A neutral Ti-on-Ge antisite in Ti5Ge2Si (space group Fmmm) (32-atom cell, from the pure elements) was studied in DFT-r2SCAN, where its formation energy E_f equals 2.37 eV.
A neutral magnesium-on-lanthanum antisite (Mg_La) in Ca₃LaMg₈ (space group R3m) (48-atom cell, chemical potentials of the pure elements) was studied in DFT-PBEsol, where its formation energy E_f equals 0.50 eV.
A neutral barium self-interstitial (Baᵢ) in AsBaO₅Sc (space group C2/c) (32-atom cell, chemical potentials of the pure elements) was studied in r2SCAN+D3(BJ)-ATM, where its formation energy E_f equals 0.60 eV.
A neutral boron-on-sulfur antisite (B_S) (site 2 of 4) in B₂CaS₄ (space group Cc) (42-atom cell, chemical potentials of the pure elements) was studied in DFT (LDA) (remark: doubtful: it includes the strain energy of another functional's geometry), where its formation energy E_f equals 3.55 eV.
A neutral nitrogen monovacancy (v_N) (site 3 of 3) in N₅Ta₃V₂ (space group P6̄m2) (40-atom cell, chemical potentials of the pure elements) was studied in rev-vdW-DF2 (remark: doubtful: it includes the strain energy of another functional's geometry), where its formation energy E_f equals 5.09 eV.
A neutral gallium monovacancy (V_Ga) in Ga₃In₄Sb₇ (space group R3) (28-atom cell, chemical potentials of the pure elements) was studied in DFT-PBEsol, where its formation energy E_f equals 2.17 eV.
A neutral Ti-on-Hf antisite (site 2 of 2) in Hf3TiC4 (space group Pmmm) (32-atom cell, from the pure elements) was studied in DFT-r2SCAN, where its formation energy E_f equals 0.45 eV.
A neutral polonium self-interstitial (Poᵢ) in zinc-blende beryllium polonide (32-atom supercell, Po-rich conditions) was studied in DFT (LDA) (remark: doubtful: it includes the strain energy of another functional's geometry), where its formation energy E_f equals 6.11 eV.
A neutral selenium monovacancy (V_Se) (site 2 of 3) in CoCr₂SSe₃ (space group P1) (28-atom cell, chemical potentials of the pure elements) was studied in PET-OMat-S (machine-learned potential) (remark: doubtful), where its formation energy E_f equals 1.87 eV.
A neutral Ge-on-Co antisite (site 2 of 2) in CoGeO3 (space group C2/c) (40-atom cell, from the pure elements) was studied in r2SCAN+rVV10, where its formation energy E_f equals 1.32 eV.
A neutral gallium-on-scandium antisite (Ga_Sc) in GaScY (space group P4/nmm) (24-atom cell, chemical potentials of the pure elements) was studied in MACE-MPA-0 (machine-learned potential), where its formation energy E_f equals -0.49 eV.
Within MS1, a neutral oxygen monovacancy (V_O) (site 3 of 4) in CNaNpO₅ (space group Pmn2₁) (32-atom cell, chemical potentials of the pure elements) (remark: doubtful: it includes the strain energy of another functional's geometry) is found to have a formation energy E_f of 5.75 eV.
Within DFT-HSE06, a neutral aluminum-on-palladium antisite (Al_Pd) (12-fold site) in AlPd₃ (space group P4/mbm) (32-atom supercell, Pd-rich conditions) (remark: doubtful: it includes the strain energy of another functional's geometry) is found to have a formation energy E_f of 2.05 eV.
A neutral V vacancy in YMnVSi2 (space group I-4m2) (25-atom cell, from the pure elements) was studied in DFT-r2SCAN (remark: doubtful), where its formation energy E_f equals 1.60 eV.
A neutral magnesium monovacancy (V_Mg) (site 2 of 2) in ordered Mg₂Sn₀.₅Si₀.₅O₄ (space group P3m1) (42-atom cell, chemical potentials of the pure elements) was studied in DFT-r2SCAN, where its formation energy E_f equals 10.85 eV.
Within rev-vdW-DF2, a neutral niobium monovacancy (V_Nb) in 2H-niobium(IV) selenide (24-atom supercell, Se-rich conditions) is found to have a formation energy E_f of 1.55 eV.